Calculations on F on O's site in amorphous InGaZnO4 (at an O site originally bonded to Ga at 1.93 Å, Zn at 1.95 Å, Ga at 1.97 Å) with HISS (remark: a learned potential made the glass; not checked against measurements; one site in one model; includes a lasting rearrangement of the glass) yield a transition level below conduction band (+1/-1) of -0.74 eV. Calculations on a single N-for-O substitution in an amorphous oxide with cation composition In:Ga:Zn = 3:2:1 (O site originally coordinated by Ga (2.00 Å) and three In (2.15, 2.17 and 2.23 Å)) with r2SCAN meta-GGA (remark: a learned potential made the glass; not checked against measurements, and a related check on crystals missed; a single hole may be bound too weakly; one site in one model) yield a transition level below conduction band (+1/0) of 0.75 eV, a transition level below conduction band (0/-1) of 0.56 eV, a transition level above valence band (+1/0) of 0.36 eV and a transition level above valence band (0/-1) of 0.55 eV.